Simulation summary

When Ti8Ni2CuAg (I4/mmm) is calculated with hybrid DFT (HSE06), the formation energy is -0.16 eV per atom. When a neutral missing Pd atom in Ti4PdS8 (F-43m) (52-atom cell, μi = μi(pure element)) is calculated with DFT (r2SCAN), the formation energy is 0.12 eV. We ran hybrid DFT (HSE06) on a neutral Ir vacancy (site 3 of 4) in ZrTa2Ir9 (P4/mmm) (24-atom cell, from the pure elements) (remark: doubtful: it includes the strain energy of another functional's geometry) and found that its formation energy is 4.11 eV. We ran DFT (r2SCAN) on a (100) film of LaIrSn3 (about 10 Å thick (on the ordered crystal's own axes), with Cd for the outermost Sn) and found that its density of states within about 0.2 eV of the Fermi level is 0.461 states/eV per atom.